{"compound": "hexagonal CaPd2Sn (10-10)", "space_group": "P63/mmc, #194", "system": "d_slab = 11.8 Å", "method": "HSE12", "remark": "doubtful: it includes the strain energy of another functional's geometry", "surface formation energy [J/m2]": 1.16}
{"compound": "tetragonal Cu4Al (110)", "space_group": "I4/m, #87", "system": "d_slab = 12.2 Å", "method": "N12", "remark": "doubtful: it includes the strain energy of another functional's geometry", "surface formation energy [J/m2]": 1.80}
{"compound": "orthorhombic Pt5NiGe3 (010)", "space_group": "Amm2, #38", "system": "d_slab = 11.5 Å", "method": "HSE06", "remark": "doubtful: it includes the strain energy of another functional's geometry", "surface formation energy [J/m2]": 1.42}
{"compound": "Ca2Cu2Si", "space_group": "C2/c", "system": "(010) surface, 11.0 Å film", "method": "HSE06", "remark": "doubtful: it includes the strain energy of another functional's geometry", "surface formation energy [J/m2]": 0.84}
{"compound": "tetragonal TaNb4CN4 (110)", "space_group": "I4mm, #107", "system": "d_slab = 6.6 Å", "method": "GGA-PBEsol", "surface formation energy [J/m2]": 1.67}
{"compound": "chalcopyrite AISe (110)", "system": "d_slab = 6.4 Å", "method": "r²SCAN", "surface formation energy [J/m2]": 0.35}
{"compound": "RbAgF2", "space_group": "R-3m", "system": "(10-10) surface, 7.1 Å film", "method": "GGA-PBEsol", "surface formation energy [J/m2]": 0.16}
{"compound": "orthorhombic nickel monogermanide (110)", "space_group": "Pnma, #62", "system": "d_slab = 8.7 Å", "method": "BEEF-vdW", "remark": "doubtful: it includes the strain energy of another functional's geometry", "surface formation energy [J/m2]": 1.56}
{"compound": "HfZr2MoC4", "space_group": "R3m", "system": "(11-20) surface, 8.1 Å film", "method": "r²SCAN", "surface formation energy [J/m2]": 3.13}
{"compound": "L12 ZrPt3 (111)", "space_group": "Pm-3m, #221", "system": "d_slab = 9.2 Å", "method": "HSE12", "remark": "doubtful: it includes the strain energy of another functional's geometry", "surface formation energy [J/m2]": 2.02}
{"compound": "AgCu3", "space_group": "P4/mmm", "system": "(110) surface, 9.5 Å film", "method": "HSE03", "remark": "doubtful: it includes the strain energy of another functional's geometry", "surface formation energy [J/m2]": 1.10}
{"compound": "tetragonal MnFe3Ni2 (110)", "space_group": "P4mm, #99", "system": "d_slab = 8.0 Å", "method": "GGA-PBEsol", "surface formation energy [J/m2]": 2.34}
{"compound": "orthorhombic Cu2InSn (100)", "space_group": "Pmmn, #59", "system": "d_slab = 8.2 Å", "method": "GGA-PBEsol", "surface formation energy [J/m2]": 1.04}
{"compound": "tetragonal MgRh5Zn4 (110)", "space_group": "P4/mmm, #123", "system": "d_slab = 4.2 Å", "method": "r²SCAN", "surface formation energy [J/m2]": 1.82}
{"compound": "tetragonal LaNiRhSn2 (100)", "space_group": "P4/nmm, #129", "system": "d_slab = 6.6 Å", "method": "r2SCAN+rVV10", "surface formation energy [J/m2]": 1.47}
{"compound": "IrRhNi2Al4", "space_group": "P4/mmm", "system": "(110) surface, 6.2 Å film", "method": "PET-OMat-S (machine-learned potential)", "surface formation energy [J/m2]": 1.62}
{"compound": "trigonal MgCuS2 (11-20)", "space_group": "P3m1, #156", "system": "d_slab = 3.8 Å", "method": "r²SCAN", "surface formation energy [J/m2]": 0.41}
{"compound": "rhombohedral Y2Pd6B (0001)", "space_group": "R-3m, #166", "system": "d_slab = 9.3 Å", "method": "GGA-PBEsol", "surface formation energy [J/m2]": 1.44}
{"compound": "tetragonal plumbic oxide (110)", "space_group": "I4/m, #87", "system": "d_slab = 15.9 Å", "method": "SevenNet-l3i5+D3(BJ) (machine-learned potential)", "surface formation energy [J/m2]": 0.52}
{"compound": "monoclinic BeHg4Te5 (010)", "space_group": "Cm, #8", "system": "d_slab = 8.9 Å", "method": "GGA-PBEsol", "surface formation energy [J/m2]": 0.18}
{"compound": "monoclinic RuAsSe (001)", "space_group": "P21/c, #14", "system": "d_slab = 11.3 Å", "method": "HSE06", "remark": "doubtful: it includes the strain energy of another functional's geometry", "surface formation energy [J/m2]": 1.10}
{"compound": "tetragonal Co2NiAg (100)", "space_group": "I4/mmm, #139", "system": "d_slab = 3.6 Å", "method": "HSE06", "remark": "doubtful: it includes the strain energy of another functional's geometry", "surface formation energy [J/m2]": 1.21}
{"compound": "orthorhombic Pd7SnP2 (110)", "space_group": "Fmmm, #69", "system": "d_slab = 7.9 Å", "method": "GGA-PBEsol", "surface formation energy [J/m2]": 1.30}
{"compound": "hexagonal Y3Pt2AgIn3 (10-10)", "space_group": "P-62m, #189", "system": "d_slab = 6.7 Å", "method": "WC", "remark": "doubtful: it includes the strain energy of another functional's geometry", "surface formation energy [J/m2]": 1.48}